## strontium lead copper oxide (Sr3PbCu2O6) (space group No. 5)
r²SCAN results
remark: doubtful
hole mass (harmonic mean over directions): 0.715 m_e
largest spin moment on one atom: 0.457 μB

## tin tungsten molybdenum sulfide (SnWMoS6) (space group No. 8)
GLLB-SC results
remark: doubtful
hole mass (harmonic mean over directions): 1.435 m_e

## cesium calcium iodide (CsCaI3) (space group No. 167)
PBEsol+D3 results
remark: doubtful
hole mass (harmonic mean over directions): 1.592 m_e

## Ag2InBS4 (space group I-4)
r²SCAN results
hole mass (harmonic mean over directions): 0.781 m_e

## barium zirconium niobium oxide (BaZrNb2O8) (space group No. 164)
PBEsol results
remark: doubtful
hole mass (harmonic mean over directions): 2.994 m_e

## zirconium tin selenide (ZrSnSe4) (space group No. 11)
r2SCAN+D3(BJ) results
hole mass (harmonic mean over directions): 0.464 m_e

## BrClCsF (space group No. 186)
PBEsol results
remark: doubtful
hole mass (harmonic mean over directions): 4.254 m_e

## RbSc5Te4Se4 (space group Cm)
LDA results
hole mass (harmonic mean over directions): 0.260 m_e

## barium lead calcium telluride (Ba3PbCa4Te8) (space group No. 139)
r²SCAN results
hole mass (harmonic mean over directions): 0.450 m_e
energy of mixing from BaCaTe2 and PbCaTe2 in the P4/mmm structure: 6.653 meV/atom

## Ag2MgS3SiTe (space group No. 8)
mTASK results
hole mass (harmonic mean over directions): 0.863 m_e

## cesium gold phosphide (CsAu2P) (space group No. 63)
r²SCAN results
hole mass (harmonic mean over directions): 0.587 m_e

## Ag2BeS3SnTe (space group No. 1)
PBEsol results
hole mass (harmonic mean over directions): 0.222 m_e
energy of mixing from BeAg2SnS4 and BeAg2SnTe4 in the I-4 structure: 20.58 meV/atom

## barium tin telluride (BaSn2Te3) (space group No. 15)
PBEsol results
hole mass (harmonic mean over directions): 0.165 m_e
shear modulus (Hill average): 12.86 GPa
Young's modulus (Hill average): 33.72 GPa
Poisson's ratio (Hill average): 0.312
longitudinal speed of sound in a polycrystal: 2.803 km/s

## CdPb2Se2Te (space group No. 164)
WC results
hole mass (harmonic mean over directions): 0.642 m_e

## As6BaGe7P6 (space group No. 2)
r²SCAN results
remark: doubtful
hole mass (harmonic mean over directions): 0.426 m_e

## magnesium yttrium telluride (MgY2Te4) (space group No. 12)
r²SCAN results
hole mass (harmonic mean over directions): 0.400 m_e